{"compound": "HfSiO4", "space_group": "I41/amd", "system": "Ti on Hf's site next to a vacancy of Hf, charge -1, spin 1/2, about C1 symmetry, nucleus: Si with 4 O at 1.61 to 1.69 Å, 1.69 Å from the atom with the most spin", "method": "PBEsol on HSE06 geometries", "remark": "this charge is never the stable one; the isotropic part lacks core polarization", "isotropic ²⁹Si hyperfine coupling a [MHz]": 27.2, "axial ²⁹Si hyperfine coupling b (A∥ = a + 2b) [MHz]": -0.74}
{"compound": "ordered Hf0.5Zr0.5O2", "space_group": "Pc", "system": "Si_{Hf}–N_{O} complex, polar orthorhombic phase, Hf and Zr in alternate (001) planes, charge 0, spin 1/2, on the O site with 2 Hf and 1 Zr at a mean 2.11 Å, about C1 symmetry, nucleus: Si with 4 O at 1.68 to 1.98 Å and 1 N at 1.83 Å, part of the defect, 1.83 Å from the atom with the most spin", "method": "PBEsol on HSE06 geometries", "remark": "this charge is never the stable one; the isotropic part lacks core polarization", "isotropic ²⁹Si hyperfine coupling a [MHz]": 38.4, "axial ²⁹Si hyperfine coupling b (A∥ = a + 2b) [MHz]": 0.84}
{"compound": "4H-SiC", "system": "Ti_{Si}–Sc_{Si} complex, 4H polytype, charge 0, spin 1/2, on the quasi-cubic site of Si and the quasi-cubic site of Si, about C1 symmetry, nucleus: Si with 4 C at 1.87 to 1.88 Å, 1.87 Å from the atom with the most spin", "method": "PBEsol on HSE06 geometries", "remark": "the isotropic part lacks core polarization", "isotropic ²⁹Si hyperfine coupling a [MHz]": 15.2, "axial ²⁹Si hyperfine coupling b (A∥ = a + 2b) [MHz]": 0.62}
{"compound": "diamond cubic Si", "space_group": "Fd-3m", "system": "Au on Si's site next to Ga on Si's site, charge +1, spin 1/2, about Cs symmetry, nucleus: Si with 4 Si at 2.35 to 2.36 Å, 3.75 Å from the atom with the most spin, mean of 2 alike", "method": "DD-PBE0 on HSE06 geometries", "remark": "the isotropic part lacks core polarization", "isotropic ²⁹Si hyperfine coupling a [MHz]": -13.1, "axial ²⁹Si hyperfine coupling b (A∥ = a + 2b) [MHz]": -4.27}
{"compound": "alpha-quartz SiO2", "space_group": "P3221", "system": "Al on Si's site next to Sn on Si's site, charge 0, spin 1/2, about C1 symmetry, nucleus: Si with 4 O at 1.61 to 1.62 Å, 3.68 Å from the atom with the most spin", "method": "r2SCAN on HSE06 geometries", "remark": "HSE06, which gave the structure, may spread the hole too far; the isotropic part lacks core polarization", "isotropic ²⁹Si hyperfine coupling a [MHz]": 12.8, "axial ²⁹Si hyperfine coupling b (A∥ = a + 2b) [MHz]": -0.67}
{"compound": "Si2N2O", "space_group": "Cmc21", "system": "Al on Si's site next to P on Si's site, charge -1, spin 1/2, about C1 symmetry, nucleus: Si with 1 O at 1.62 Å and 3 N at 1.70 to 1.72 Å, 3.03 Å from the atom with the most spin", "method": "DD-PBE0 on HSE06 geometries", "remark": "this charge is never the stable one; the isotropic part lacks core polarization", "isotropic ²⁹Si hyperfine coupling a [MHz]": 8.34, "axial ²⁹Si hyperfine coupling b (A∥ = a + 2b) [MHz]": -1.49}
{"compound": "beta-Si3N4", "system": "Rh_{Si} defect, charge 0, spin 1/2, about Cs symmetry, nucleus: Si with 4 N at 1.69 to 1.74 Å, 3.13 Å from the atom with the most spin, mean of 2 alike", "method": "PBEsol on HSE06 geometries", "remark": "the isotropic part lacks core polarization", "isotropic ²⁹Si hyperfine coupling a [MHz]": -24.3, "axial ²⁹Si hyperfine coupling b (A∥ = a + 2b) [MHz]": -1.62}
{"compound": "monoclinic HfO2", "system": "Si_{Hf}–Lu_{Hf} complex, charge 0, spin 1/2, about C1 symmetry, nucleus: Si with 5 O at 1.67 to 1.84 Å, part of the defect, 2.95 Å from the atom with the most spin", "method": "PBEsol on HSE06 geometries", "remark": "a lower, rearranged state exists; the isotropic part lacks core polarization", "isotropic ²⁹Si hyperfine coupling a [MHz]": 16.3, "axial ²⁹Si hyperfine coupling b (A∥ = a + 2b) [MHz]": -0.39}